First-principles data

Q: What does HSE06+D3(BJ) give for Nb₂SiSSe (space group P3m1, #156)?
A: The density of states within about 0.4 eV of the Fermi energy is 0.291 states/eV per atom.